r2SCAN gives Pt2Au7In3 in P4/mmm a volume of 17.8 Å3/atom.

r2SCAN+U+rVV10 gives HgMnWBr7 in C2 a largest local moment of 4.51 Bohr magnetons, a net magnetization of 0.00 T and an energetic preference for ferromagnetism over the lowest-lying alternative ordering of -188.1 meV per magnetic atom.

r2SCAN predicts that MgMn3As2 in P-4m2 has a magnetic moment per atom of 0.00 μB/atom.

r2SCAN gives HfCo3Si2 in P6/mmm a volume of 12.4 Å3/atom.

r2SCAN predicts that LaAgSi in P-6m2 has a magnetic moment per atom of 0.00 μB/atom.

r2SCAN+rVV10 predicts that tetragonal CsAuCl3 perovskite has a rigidity modulus of 9 GPa and an E-modulus of 24 GPa.

PBEsol+DMFT at 600 K with a fixed double counting predicts that ZrFe5 in F-43m (double counting: fixed, kelvin: 600) has a spectral weight on magnetic ions normalised to the total at the poorer edge of the DMFT energy gap, assigned 0 if there is no gap or a broad band sets it of 0.0 %.

r2SCAN predicts that CeZnSi in P63/mmc has a magnetic moment per atom of 0.43 μB/atom.